The (010) surface of Sr2NiGe2 in C2/m (8.6 Å film) was studied in DFT (r2SCAN), where its calculated E_gap equals 0.0 eV.